Computed values

We ran DFT (r2SCAN) on diffusion of interstitial Ta in IrO2 (P4_2/mnm) (remark: a structure wasn't relaxed in its final electronic state) and found that its Bader charge on Ta at the saddle point is 2.44 e, its Ta magnetic moment at the saddle point is 0 μB, its relaxation volume at the saddle point is 18.0 Å^3, its minimum Ta-O distance at the transition state is 1.98 angstrom and its minimum Ta-Ir distance at the transition state is 2.54 angstrom.
When an extra Ta atom in hydrogenated amorphous silicon carbonitride (SiCN:H) with 39% H (charge +1, mean over cells' lowest sites) is calculated with DFT (r2SCAN) (remark: the glass is a bond-switching model), the net Bader charge of Ta is 2.25 e and the net spin moment is 0.0 μB.